First-principles data

Task: estimate the r2SCAN result for Ta3MnRu4 (space group Pmmm, orthorhombic).
Answer: bandgap calculated with spin–orbit coupling (SOC) 0.00 eV